Simulation summary

Q: What does MACE-MPA-0 (machine-learned potential) give for ZrCoGe (P4/nmm)?
A: The shear modulus (Hill average) is 75.71 GPa, the Young's modulus (Hill average) is 194.7 GPa, the elastic constant C11 is 237.9 GPa, the elastic constant C12 is 108.2 GPa, the elastic constant C13 is 117.8 GPa and the elastic constant C33 is 204.0 GPa.

Task: estimate the HISS result for HfTi2N2 (Immm) (at 2.5 GPa).
Answer: volume 12 Å³ per atom

Task: estimate the LDA result for ScCuSi (P63/mmc) (+1.6% biaxial strain in the (0001) plane).
Answer: volume 15 Å³ per atom

Q: What does r2SCAN give for V4CrFe (P4/mmm) (ε_biax = +2% in the (001) plane, all other strains zero)?
A: The mean distance to the nearest neighbour is 2.525 Å, the shortest distance from Fe to its first shell of neighbours is 2.523 Å and the longest distance from Fe to its first shell of neighbours is 2.523 Å.

Task: estimate the rSCAN result for YRhPO (P4/nmm).
Answer: density of states within about 0.2 eV of the Fermi level 0.488 states/eV per atom

Task: estimate the LDA result for ordered Cd0.4Zn0.6Se (I-4m2).
Answer: volume 24 Å³ per atom

Task: estimate the BLYP result for BaAgGa3 (I4mm) (+2.4% (001) biaxial strain).
Answer: mean in-plane stress, positive in tension 1.116 GPa

Q: What does PET-OMat-S (machine-learned potential) give for Na2BaS2 (I4/mmm)?
A: The bulk modulus is 35 GPa.